Calculated properties

LAK on r²SCAN geometries gives an O atom (bonded to 2 In and 1 Ga; to 2 In, 1 Ga and 1 Zn without the defect; 2.05 Å from the defect) at interstitial H (charge +1; as a hydroxyl; nearest metals Ga at 2.4 Å, In at 2.5 Å, Zn at 2.8 Å, Ga at 2.9 Å and In at 3.4 Å) in non-crystalline In–Ga–Zn oxide with [In]:[Ga]:[Zn] = 2:2:1 (remark: such values missed their lab check; a learned potential made the glass) a ¹⁷O C_Q of 4.02 MHz. r²SCAN gives an O atom (bonded to 2 In and 1 Ga; to 3 In and 1 Ga without the defect; 2.47 Å from the defect) at an O vacancy (charge +2; the missing O was bonded to 2 In and 1 Ga; nearest metals In at 2.1 Å, Ga at 2.4 Å, In at 2.8 Å, In at 3.1 Å and In at 3.5 Å) in amorphous In-Ga mixed oxide with a molar In-to-Ga ratio of 3:1 (remark: such values missed their lab check; a learned potential made the glass; includes a lasting rearrangement of the glass) a ¹⁷O C_Q of 5.47 MHz and an asymmetry parameter η of the electric field gradient tensor of 0.57. HSE06 on r²SCAN geometries predicts that an O atom (bonded to 1 In, 1 Ga and 1 Zn; 3.37 Å from the defect) at interstitial H (charge +1; as a hydroxyl; nearest metals Ga at 2.4 Å, In at 2.6 Å, Zn at 2.8 Å, Ga at 3.2 Å and Zn at 3.3 Å) in low-density amorphous InGaZnO4 (4.75 g/cm³) (remark: such values missed their lab check; a learned potential made the glass) has a ¹⁷O C_Q of 3.84 MHz. LAK on r²SCAN geometries predicts that an O atom (bonded to 1 In, 1 Ga and 2 Zn at 1.86 to 2.13 Å) in non-crystalline In–Ga–Zn oxide with [In]:[Ga]:[Zn] = 1:1:2 (pristine, quenched model 4) (remark: such values missed their lab check; a learned potential made the glass) has a ¹⁷O C_Q of 3.49 MHz. LAK on r²SCAN geometries predicts that an O atom (neighbours Ga at 1.83 Å (which has 4 O), Ga at 1.85 Å (4 O), Ga at 2.10 Å (5 O); 3.38 Å from the defect) at an O vacancy holding one H (charge +1; as H on metal; the missing O was bonded to 3 Ga; nearest metals Ga at 1.8 Å, Ga at 1.9 Å, Ga at 2.4 Å, Ga at 3.3 Å and Ga at 3.6 Å) in a-Ga2O3 (remark: such values missed their lab check; a learned potential made the glass) has a ¹⁷O C_Q of 4.54 MHz and an asymmetry parameter η of the electric field gradient tensor of 0.44. r²SCAN gives an O atom (bonded to 1 In, 1 Ga and 1 Zn; 2.75 Å from the defect) at an O vacancy holding one H (charge +1; as H on metal; the missing O was bonded to 2 In and 1 Ga; nearest metals Ga at 1.8 Å, In at 2.2 Å, In at 2.4 Å, Ga at 3.4 Å and Zn at 3.5 Å) in non-crystalline In–Ga–Zn oxide with [In]:[Ga]:[Zn] = 3:1:2 (remark: such values missed their lab check; a learned potential made the glass) a ¹⁷O C_Q of 5.15 MHz and an asymmetry parameter η of the electric field gradient tensor of 0.17. HSE06 on r²SCAN geometries predicts that an O atom (bonded to 2 In, 1 Ga and 1 Zn; 3.96 Å from the defect) at interstitial H (charge +1; as a hydroxyl; nearest metals Ga at 2.3 Å, Zn at 2.4 Å, Ga at 2.5 Å, Ga at 2.9 Å and In at 3.3 Å) in non-crystalline In–Ga–Zn oxide with [In]:[Ga]:[Zn] = 2:1:2 (remark: such values missed their lab check; a learned potential made the glass; includes a lasting rearrangement of the glass) has a ¹⁷O C_Q of -1.42 MHz. HSE06 on r²SCAN geometries predicts that an O atom (bonded to 1 Ga and 2 Zn at 1.82 to 2.04 Å) in non-crystalline In–Ga–Zn oxide with [In]:[Ga]:[Zn] = 1:2:1 (pristine, quenched model 3) (remark: such values missed their lab check; a learned potential made the glass; the sign means little, as η is near 1) has a ¹⁷O C_Q of 4.48 MHz. HSE06 on r²SCAN geometries predicts that an O atom (bonded to 3 In; 3.79 Å from the defect) at interstitial H (charge -1; as a hydroxyl; nearest metals Zn at 2.3 Å, Zn at 2.5 Å, In at 2.7 Å, In at 2.9 Å and In at 2.9 Å) in amorphous In-Zn mixed oxide with a molar In-to-Zn ratio of 2:1 (remark: such values missed their lab check; a learned potential made the glass; it may ionize in a larger cell; metals trap two of the electrons, and in HSE06 such forms are almost never as stable as charge +1; includes a lasting rearrangement of the glass) has a ¹⁷O C_Q of 4.24 MHz. HSE06 on r²SCAN geometries predicts that an O atom (bonded to 4 In; 3.02 Å from the defect) at an O vacancy holding two H (charge +2; as one H on metal and a hydroxyl; the missing O was bonded to 4 In; nearest metals In at 2.1 Å, In at 2.2 Å, In at 2.3 Å, In at 2.7 Å and In at 3.6 Å) in amorphous In-Ga-Zn oxide (In:Ga:Zn = 4:1:1) (remark: such values missed their lab check; a learned potential made the glass; includes a lasting rearrangement of the glass) has a ¹⁷O C_Q of 1.04 MHz. HSE06 on r²SCAN geometries gives an O atom (bonded to 3 In; to 4 In without the defect; 2.04 Å from the defect) at interstitial H (charge -1; as a hydroxyl; nearest metals In at 2.6 Å, In at 2.7 Å, In at 3.0 Å, In at 3.1 Å and In at 3.2 Å) in a-In2O3 (remark: such values missed their lab check; a learned potential made the glass; it may ionize in a larger cell; metals trap two of the electrons, and in HSE06 such forms are almost never as stable as charge +1; includes a lasting rearrangement of the glass) a ¹⁷O C_Q of 3.48 MHz. HSE06 on r²SCAN geometries gives an O atom (bonded to 1 In and 2 Ga; 2.07 Å from the defect) at interstitial H (charge -1; as a hydroxyl; nearest metals In at 2.6 Å, In at 2.7 Å, Ga at 2.8 Å, In at 2.8 Å and In at 3.0 Å) in amorphous In-Ga mixed oxide with a molar In-to-Ga ratio of 1:1 (remark: such values missed their lab check; a learned potential made the glass; the structure isn't a minimum in HSE06; metals trap two of the electrons, and in HSE06 such forms are almost never as stable as charge +1; includes a lasting rearrangement of the glass) a ¹⁷O C_Q of 5.18 MHz. r²SCAN predicts that an O atom (bonded to 4 In; 3.97 Å from the defect) at interstitial H (charge -1; as a hydroxyl; nearest metals In at 2.5 Å, Zn at 2.7 Å, In at 2.7 Å, In at 2.8 Å and In at 3.1 Å) in non-crystalline In–Ga–Zn oxide with [In]:[Ga]:[Zn] = 3:1:1 (remark: such values missed their lab check; a learned potential made the glass; it may ionize in a larger cell; metals trap two of the electrons, and in HSE06 such forms are almost never as stable as charge +1; includes a lasting rearrangement of the glass) has a ¹⁷O C_Q of 3.35 MHz and an asymmetry parameter η of the electric field gradient tensor of 0.51. r²SCAN gives an O atom (bonded to 2 In and 2 Zn; 3.51 Å from the defect) at interstitial H (charge -1; as H on metal; nearest metals Zn at 1.6 Å, Zn at 1.7 Å, In at 2.7 Å, Zn at 2.7 Å and In at 2.8 Å) in amorphous In-Zn oxide (In:Zn = 1:3) (remark: such values missed their lab check; a learned potential made the glass; usually not the lowest form at this charge) a ¹⁷O C_Q of 3.61 MHz and an asymmetry parameter η of the electric field gradient tensor of 0.57. r²SCAN with semicore states gives an O atom (bonded to 3 In and 1 Ga at 1.94 to 2.34 Å) in amorphous In-Ga mixed oxide with a molar In-to-Ga ratio of 2:1 (pristine, quenched model 1) (remark: such values missed their lab check; a learned potential made the glass) a ¹⁷O C_Q of 2.53 MHz. HSE06 on r²SCAN geometries predicts that an O atom (neighbours Zn at 1.91 Å (which has 3 O), Zn at 1.95 Å (4 O), Zn at 2.00 Å (4 O), Zn at 2.07 Å (5 O); 2.73 Å from the defect) at an O vacancy (charge 0; the missing O was bonded to 1 In and 3 Zn; nearest metals In at 1.9 Å, Zn at 2.0 Å, Zn at 2.5 Å, Zn at 2.6 Å and Zn at 3.3 Å) in amorphous In-Zn mixed oxide with a molar In-to-Zn ratio of 1:2 (remark: such values missed their lab check; a learned potential made the glass; the structure isn't a minimum in HSE06; includes a lasting rearrangement of the glass) has a ¹⁷O C_Q of 3.24 MHz and an asymmetry parameter η of the electric field gradient tensor of 0.15.